Computed values

amorphous indium zinc oxide with an atomic In:Zn ratio of 1:2, O atom (neighbours Zn at 2.04 Å (which has 4 O), Zn at 2.09 Å (4 O), In at 2.11 Å (5 O), In at 2.15 Å (6 O)), defect-free, melt-quenched sample 3 | r2SCAN ΔSCF (remark: not checked against measurements; a learned potential made the glass) | core-level O 1s binding-energy shift (relative to its element's mean in the defect-free film): 0.08 eV
(001)Si/Si4O5N2 structure, O atom (bonded to 2 Si at 1.64 to 1.70 Å with an angle of 152°; 2.5 Å from the defect's centre; 2.7 Å into the amorphous Si4O5N2 from the interface) at an O vacancy with added F (charge +1; 0.3 Å into the amorphous Si4O5N2 from the interface) in a stack | HSE06 ΔSCF (remark: atoms' shifts narrowly missed their lab check; one small model of the interface) | core-level O 1s binding-energy shift (relative to the same atom without the defect): 0.95 eV
amorphous gallium zinc oxide with an atomic Ga:Zn ratio of 2:1, O atom (neighbours Ga at 1.83 Å (which has 4 O), Ga at 1.87 Å (4 O), Zn at 1.97 Å (4 O); 2.84 Å from the defect) at an O vacancy holding one H (charge +1; as H on metal; the missing O was bonded to 3 Ga; nearest metals Ga at 1.8 Å, Ga at 1.9 Å, Ga at 2.9 Å, Ga at 3.5 Å and Zn at 3.5 Å) | HSE06 ΔSCF on r2SCAN geometries (remark: not checked against measurements; a learned potential made the glass; without the cell's charged background, about 0.2 eV higher per unit of positive charge) | core-level O 1s binding-energy shift (relative to its element's mean in the defect-free film): 0.51 eV
wurtzite beryllia, F–vacancy complex (F_O–V_O), charge -1, atom: O with 3 Be at 1.57 to 1.58 Å, 2.6 Å from the defect | PBEsol ΔSCF on r2SCAN geometries (remark: such values missed their lab check) | core-level O 1s binding-energy shift (relative to the perfect crystal): -1.67 eV
amorphous oxide with a metal composition of In:Ga:Zn = 10:1:1, O atom (neighbours Ga at 1.89 Å (which has 3 O), In at 2.14 Å (5 O), In at 2.29 Å (5 O), In at 2.29 Å (6 O); 2.27 Å from the defect) at an O vacancy (charge 0; the missing O was bonded to 2 In and 1 Ga; nearest metals Ga at 1.5 Å, In at 1.6 Å, In at 2.3 Å, In at 3.2 Å and In at 3.5 Å) | HSE06 ΔSCF on r2SCAN geometries (remark: not checked against measurements; a learned potential made the glass) | core-level O 1s binding-energy shift (relative to its element's mean in the defect-free film): 0.68 eV
beta-Ga2O3 (C2/m), Be on Ga's site next to Ge on Ga's site, charge 0, on the Ga site with 4 O at 1.84 to 1.87 Å, atom: O with 1 Be at 1.73 Å, 1 Ge at 1.76 Å and 1 Ga at 2.00 Å, 1.7 Å from the defect | HSE06 ΔSCF on r2SCAN geometries (remark: such values missed their lab check) | core-level O 1s binding-energy shift (relative to the same site in the perfect crystal): 0.26 eV | core-level O 1s binding-energy shift (relative to the mean over O's sites in the perfect crystal): 0.39 eV
amorphous oxide with a metal composition of In:Ga:Zn = 1:3:2, O atom (neighbours Ga at 1.88 Å (which has 4 O), Zn at 1.97 Å (4 O), In at 2.22 Å (6 O), Ga at 2.26 Å (5 O); 3.1 Å from the defect) at an O vacancy holding two H (charge 0; as two H on metals; the missing O was bonded to 2 Ga and 2 Zn; nearest metals Zn at 1.9 Å, Ga at 2.0 Å, Ga at 2.1 Å, Zn at 2.4 Å and Zn at 3.4 Å) | LAK ΔSCF on r2SCAN geometries (remark: not checked against measurements; a learned potential made the glass) | core-level O 1s binding-energy shift (relative to its element's mean in the defect-free film): -0.02 eV
amorphous In-Zn oxide (In:Zn = 1:1), O atom (neighbours Zn at 1.94 Å (which has 4 O), Zn at 2.08 Å (4 O), Zn at 2.09 Å (4 O), In at 2.18 Å (5 O); 2.6 Å from the defect) at interstitial H (charge -1; as H on metal; nearest metals Zn at 1.7 Å, Zn at 1.8 Å, Zn at 2.8 Å, Zn at 3.1 Å and In at 3.5 Å) | r2SCAN ΔSCF (remark: not checked against measurements; a learned potential made the glass; usually not the lowest form at this charge; without the cell's charged background, about 0.2 eV higher per unit of positive charge) | core-level O 1s binding-energy shift (relative to its element's mean in the defect-free film): -0.59 eV
diamond-cubic Ge (Fd-3m), Sb on Ge's site next to interstitial O, at the measured lattice, charge +1, atom: O with 2 Ge at 1.79 to 1.80 Å, part of the defect | r2SCAN ΔSCF (remark: such values missed their lab check; one k-point can split like atoms by about 0.3 eV) | core-level O 1s binding-energy shift (relative to interstitial O at charge 0): 0.32 eV | initial-state part of the O 1s shift (relative to interstitial O at charge 0): 0.34 eV | final-state (screening) part of the O 1s shift (relative to interstitial O at charge 0): -0.02 eV
amorphous oxide with a metal composition of In:Ga:Zn = 5:1:3, O atom (of a hydroxyl; neighbours In at 2.20 Å (which has 5 O), In at 2.21 Å (6 O), Zn at 2.38 Å (5 O); H at 0.965 Å; 0.97 Å from the defect) at interstitial H (charge -1; as a hydroxyl; nearest metals Zn at 2.6 Å, Zn at 2.6 Å, In at 2.6 Å, In at 2.6 Å and Ga at 2.7 Å) | HSE06 ΔSCF on r2SCAN geometries (remark: a learned potential made the glass; metals trap two of the electrons, and in HSE06 such forms are almost never as stable as charge +1; includes a lasting rearrangement of the glass; without the cell's charged background, about 0.2 eV higher per unit of positive charge) | core-level O 1s binding-energy shift (relative to its element's mean in the defect-free film): 1.24 eV
monoclinic hafnia, Sn–Cu complex (Sn_Hf–Cu_i), charge -1, atom: O with 2 Hf at 1.97 to 2.10 Å and 1 Sn at 2.22 Å, 2.2 Å from the defect | r2SCAN ΔSCF (remark: such values missed their lab check) | core-level O 1s binding-energy shift (relative to the same site in the perfect crystal): -0.82 eV | core-level O 1s binding-energy shift (relative to the mean over O's sites in the perfect crystal): -1.06 eV | initial-state part of the O 1s shift (relative to the same site in the perfect crystal): -0.54 eV | final-state (screening) part of the O 1s shift (relative to the same site in the perfect crystal): -0.28 eV
monoclinic ZrO2 (P21/c), Tc on Zr's site, charge +3, atom: O with 1 Tc at 1.79 Å and 2 Zr at 2.31 to 2.36 Å, 1.8 Å from the defect | r2SCAN ΔSCF (remark: such values missed their lab check; less sure, as charge may have moved towards the hole) | core-level O 1s binding-energy shift (relative to the same site in the perfect crystal): 1.87 eV | core-level O 1s binding-energy shift (relative to the mean over O's sites in the perfect crystal): 1.65 eV | final-state (screening) part of the O 1s shift (relative to the same site in the perfect crystal): -0.93 eV
HfO2 (amorphous) on WS2 (monolayer), O atom (bonded to 2 Hf at 1.91 to 1.97 Å with an angle of 122°; 2.3 Å from the defect's centre; 1.2 Å into the amorphous HfO2 from the interface) at an O vacancy (charge +2; 3.2 Å into the amorphous HfO2 from the interface) in a stack | r2SCAN ΔSCF on HSE06+D3(BJ) geometries (remark: atoms' shifts narrowly missed their lab check; one small model of the interface) | core-level O 1s binding-energy shift (relative to the mean line inside the amorphous HfO2 without the defect): -0.01 eV
amorphous oxide with a metal composition of In:Ga:Zn = 1:4:1, O atom (of a hydroxyl; neighbours Ga at 1.88 Å (which has 4 O), In at 2.10 Å (6 O); H at 0.974 Å; 0.97 Å from the defect) at interstitial H (charge -1; as a hydroxyl; nearest metals Ga at 2.5 Å, Ga at 2.6 Å, In at 2.8 Å, Ga at 2.8 Å and Ga at 3.6 Å) | HSE06 ΔSCF on r2SCAN geometries (remark: a learned potential made the glass; metals trap two of the electrons, and in HSE06 such forms are almost never as stable as charge +1; without the cell's charged background, about 0.2 eV higher per unit of positive charge) | core-level O 1s binding-energy shift (relative to its element's mean in the defect-free film): 1.03 eV
amorphous indium gallium oxide with an atomic In:Ga ratio of 1:5, O atom (of a hydroxyl; neighbours Ga at 1.95 Å (which has 5 O), Ga at 2.18 Å (5 O); H at 0.965 Å; 0.97 Å from the defect) at interstitial H (charge -1; as a hydroxyl; nearest metals Ga at 2.6 Å, Ga at 2.7 Å, Ga at 2.8 Å, Ga at 2.9 Å and Ga at 3.0 Å) | r2SCAN ΔSCF (remark: a learned potential made the glass; metals trap two of the electrons, and in HSE06 such forms are almost never as stable as charge +1; includes a lasting rearrangement of the glass; without the cell's charged background, about 0.2 eV higher per unit of positive charge) | core-level O 1s binding-energy shift (relative to its element's mean in the defect-free film): 0.35 eV
amorphous indium zinc oxide with an atomic In:Zn ratio of 1:3, O atom (neighbours Zn at 1.97 Å (which has 4 O), Zn at 1.98 Å (3 O), Zn at 2.07 Å (4 O), In at 2.31 Å (5 O); 2.62 Å from the defect) at an O vacancy holding one H (charge +1; as H on metal; the missing O was bonded to 2 In and 2 Zn; nearest metals Zn at 1.9 Å, Zn at 2.2 Å, In at 2.4 Å, In at 2.4 Å and Zn at 3.1 Å) | r2SCAN ΔSCF (remark: not checked against measurements; a learned potential made the glass; without the cell's charged background, about 0.2 eV higher per unit of positive charge) | core-level O 1s binding-energy shift (relative to its element's mean in the defect-free film): 0.46 eV
amorphous InGaZnO4 with 6.9 OH per nm², O atom (in C2H7GaNO; bonded to H and Ga; accepting an H bond from O) of the adsorbed product of the step O-Ga(NMe2)2* + H2O → O-Ga(NMe2)(OH)* + HNMe2 (earlier: Ga(NMe2)3 monomer binds at O-H and loses NMe2 as HNMe2), coverage 0.86 per nm² | PBEsol ΔSCF on r2SCAN+rVV10 geometries (remark: not checked against measurements; one small patch, and a learned potential made the glass; the surface is metastable, as it has a lower form; the product may have lower forms) | core-level O 1s binding-energy shift (relative to O bonded to 2 H in gaseous H2O): -3.10 eV
orthorhombic Hf0.5Zr0.5O2 between W(001) electrodes with 6.0 more O per nm², O atom (bonded to 1 Zr at 2.12 Å, 2 W at 2.15 to 2.17 Å and 1 La at 2.53 Å; bonded to the added La; 1.5 Å outside the electrode's outer plane that the polarization points towards) at La on Zr's site (2.7 Å into the orthorhombic Hf0.5Zr0.5O2 from the electrode's outer plane that the polarization points towards) in a stack | r2SCAN ΔSCF (remark: atoms' shifts narrowly missed their lab check; one small model of the interface; the stack has a lower, rebuilt form; includes a wider rearrangement of the stack; the shift's zero is unsure by a few tenths of an eV) | core-level O 1s binding-energy shift (relative to the mean line 3 to 5.5 Å from the metal in the orthorhombic Hf0.5Zr0.5O2 without the defect): -0.03 eV
amorphous oxide with a metal composition of In:Ga:Zn = 1:3:6, O atom (neighbours Ga at 1.84 Å (which has 4 O), Zn at 1.91 Å (4 O), Zn at 1.96 Å (4 O); 3.57 Å from the defect) at an O vacancy holding one H (charge -1; as H on metal; the missing O was bonded to 2 Ga and 1 Zn; nearest metals Ga at 1.7 Å, Zn at 1.9 Å, Ga at 2.5 Å, Zn at 3.2 Å and Ga at 3.3 Å) | HSE06 ΔSCF on r2SCAN geometries (remark: not checked against measurements; a learned potential made the glass; it may ionize in a larger cell; metals trap two of the electrons, and in HSE06 such forms are almost never as stable as charge +1; without the cell's charged background, about 0.2 eV higher per unit of positive charge) | core-level O 1s binding-energy shift (relative to its element's mean in the defect-free film): -0.73 eV
(001)Si/SiO2 structure, O atom (bonded to 1 Si at 1.60 Å and 1 Al at 1.68 Å with an angle of 121°; bonded to the added Al; 4.3 Å into the amorphous SiO2 from the interface) at a Si dangling bond (backed by three O) with Al in place of the Si (charge 0; 3.2 Å into the amorphous SiO2 from the interface) in a stack | HSE06 ΔSCF (remark: atoms' shifts narrowly missed their lab check; one small model of the interface) | core-level O 1s binding-energy shift (relative to the same atom without the defect): -0.43 eV
α-Al2O3 (0001) (hydroxylated, bridging OH: 15.3 nm⁻²), surface O atom (bonded to 2 Al, and to Ir of the adsorbate; accepting an H bond from O; 0.1 Å below the adsorbate-free surface's top heavy atom) beside the adsorbed product of the step O-H* + Ir(acac)3 → O-Ir(acac)2* + Hacac, surface coverage 0.73 nm⁻² | PBEsol ΔSCF on r2SCAN+rVV10 geometries (remark: its lab check passed, but had no case like this; the product may have lower forms) | core-level O 1s binding-energy shift (relative to the substrate's own line): -0.50 eV
amorphous indium zinc oxide with an atomic In:Zn ratio of 5:1, O atom (of a hydroxyl; neighbours Zn at 2.06 Å (which has 4 O), In at 2.21 Å (5 O), In at 2.46 Å (6 O); H at 0.972 Å; 0.97 Å from the defect) at an O vacancy holding two H (charge +2; as one H on metal and a hydroxyl; the missing O was bonded to 3 In; nearest metals In at 2.0 Å, In at 2.1 Å, In at 2.3 Å, Zn at 3.4 Å and In at 3.6 Å) | LAK ΔSCF on r2SCAN geometries (remark: a learned potential made the glass; without the cell's charged background, about 0.2 eV higher per unit of positive charge) | core-level O 1s binding-energy shift (relative to its element's mean in the defect-free film): 2.02 eV
amorphous Al2O3 on cubic bixbyite In2O3(001), O atom (bonded to 1 W at 1.77 Å and 1 In at 2.19 Å with an angle of 147°; bonded to the added W; 0.6 Å into the bixbyite In2O3 from the interface) at W on In's site with added H (charge +3; spin moment 1 μB; at the interface) in a stack | r2SCAN ΔSCF on HSE06 geometries (remark: atoms' shifts narrowly missed their lab check; one small model of the interface; the mean of any spin-split line; includes a wider rearrangement of the stack) | core-level O 1s binding-energy shift (relative to the same atom without the defect): 1.96 eV
monoclinic HfO2(001) on amorphous SiO2, O atom (bonded to 2 Si at 1.61 to 1.63 Å with an angle of 149°; 3.4 Å from the defect's centre; 1.4 Å into the amorphous SiO2 from the interface) at an O vacancy (charge 0; 4.6 Å into the amorphous SiO2 from the interface) in a stack | HSE06 ΔSCF (remark: atoms' shifts narrowly missed their lab check; one small model of the interface) | core-level O 1s binding-energy shift (relative to the same atom without the defect): 0.02 eV
amorphous Ga-Zn oxide (Ga:Zn = 1:2), O atom (neighbours Zn at 1.95 Å (which has 4 O), Zn at 1.98 Å (4 O), Zn at 2.01 Å (4 O), Zn at 2.02 Å (3 O); 3.26 Å from the defect) at an O vacancy (charge 0; the missing O was bonded to 4 Zn; nearest metals Zn at 1.5 Å, Zn at 1.6 Å, Zn at 1.9 Å, Zn at 2.2 Å and Zn at 3.1 Å) | HSE06 ΔSCF on r2SCAN geometries (remark: not checked against measurements; a learned potential made the glass) | core-level O 1s binding-energy shift (relative to its element's mean in the defect-free film): -0.28 eV
a-ZrO2-coated a-Al2O3, O atom (bonded to 3 Zr at 2.00 to 2.58 Å; 2.4 Å from the defect's centre; 5.4 Å into the amorphous ZrO2 from the other interface) at interstitial H (charge -1; 5.2 Å into the amorphous ZrO2 from the interface) in a stack | HSE06 ΔSCF (remark: atoms' shifts narrowly missed their lab check; one small model of the interface; includes a wider rearrangement of the stack) | core-level O 1s binding-energy shift (relative to the same atom without the defect): -0.18 eV
amorphous oxide with a metal composition of In:Ga:Zn = 3:2:1, O atom (neighbours Ga at 1.88 Å (which has 4 O), In at 2.13 Å (6 O), In at 2.26 Å (6 O)), defect-free, melt-quenched sample 5 | LAK ΔSCF on r2SCAN geometries (remark: not checked against measurements; a learned potential made the glass) | core-level O 1s binding-energy shift (relative to its element's mean in the defect-free film): -0.12 eV
amorphous indium gallium oxide with an atomic In:Ga ratio of 2:1, O atom (neighbours In at 2.05 Å (which has 4 O), Ga at 2.16 Å (5 O), In at 2.19 Å (5 O), In at 2.53 Å (6 O)), defect-free, melt-quenched sample 6 | LAK ΔSCF on r2SCAN geometries (remark: not checked against measurements; a learned potential made the glass) | core-level O 1s binding-energy shift (relative to its element's mean in the defect-free film): 0.08 eV
bare (110)-oriented copper surface, O atom (in C6H5CoO; bonded to C) of the adsorbed product of the step CoCp(CO)2 → Co(C5H5)(CO)* + CO*, surface coverage 0.93 nm⁻² | PBEsol ΔSCF on r2SCAN+rVV10 geometries (remark: not checked against measurements; the product may have lower forms) | core-level O 1s binding-energy shift (relative to O bonded to C in gaseous CoCp(CO)2, after adding the adsorbate-free surface's work function): -3.24 eV
amorphous gallium zinc oxide with an atomic Ga:Zn ratio of 1:5, O atom (neighbours Zn at 1.87 Å (which has 4 O), Ga at 1.87 Å (3 O), Zn at 1.91 Å (4 O); 2.42 Å from the defect) at an O vacancy (charge 0; the missing O was bonded to 1 Ga and 3 Zn; nearest metals Ga at 1.5 Å, Zn at 1.6 Å, Zn at 2.7 Å, Zn at 2.8 Å and Zn at 3.1 Å) | r2SCAN ΔSCF (remark: not checked against measurements; a learned potential made the glass) | core-level O 1s binding-energy shift (relative to its element's mean in the defect-free film): -0.29 eV
pristine β-Si3N4(0001), O atom (in C12H9Co2O6; bonded to C, and to Si of the surface; O-C 1.23 Å, O-surface Si 1.74 Å) of reacted dicobalt hexacarbonyl tert-butylacetylene (split into C12H9Co2O6 (on N and Si) and H (on N)), surface coverage 0.67 nm⁻² | PBEsol ΔSCF on r2SCAN+rVV10 geometries (remark: not checked against measurements; the surface is metastable, as it has a lower form; other products may be lower) | core-level O 1s binding-energy shift (relative to O bonded to C in gaseous CCTBA): -0.35 eV
amorphous Al2O3 film on a β-Ga2O3(-201) substrate, O atom (bonded to 3 Al at 1.80 to 1.90 Å; 2.9 Å from the defect's centre; 4.5 Å into the amorphous Al2O3 from the interface) at an O vacancy (charge 0; 1.9 Å into the amorphous Al2O3 from the interface) in a stack | HSE06 ΔSCF (remark: atoms' shifts narrowly missed their lab check; one small model of the interface; the glass has partly ordered) | core-level O 1s binding-energy shift (relative to the same atom without the defect): -0.26 eV